Computed values

compound	system	functional	remark	result
OH-terminated a-InGaZnO4, 6.9 OH/nm²	etch step *Ga + *OH + HF(g) + HF(g) → *Ga-F + HF(g) + H2O(g) (HF turning OH into H2O, with a second HF as the proton's relay, with its F going to Ga), surface area of 1.16 nm² per cell	r2SCAN+rVV10	not checked against measurements; a barrierless path may exist; a higher saddle may lie on the way; one patch of a glass that a learned potential made; the saddle covers only a later part of the step; the surface is metastable, as it has a lower form	transition-state energy relative to the initial state of the path 0.05 eV; energy of the TS referenced to the separated reactants -1.93 eV; overall barrier including desorption (largest rise from any state to a later one) 1.64 eV
low-cristobalite SiO2(101) with 4.9 single silanol groups per square nanometre	reaction O-SiMe2(NMe2)* + H2O2 → O-SiMe(NMe2)(OMe)* + H2O (oxidant's insertion; following O-H* + SiMe2(NMe2)2 → O-SiMe2(NMe2)* + HNMe2; the grafted Si is bonded to one O of the surface), A = 1.63 nm² per surface cell	HSE06-D3(BJ)//r2SCAN+rVV10	not checked against measurements	binding energy before reaction (negative if bound) -0.66 eV; E_rxn (separated products vs. separated reactants) -3.57 eV; energy of reaction from isolated reactants to isolated products, at the best site identified -3.75 eV; reaction energy ΔE, separated reactants → adsorbed products (before desorption) -4.32 eV; desorption energy E_des (gaseous product) 0.75 eV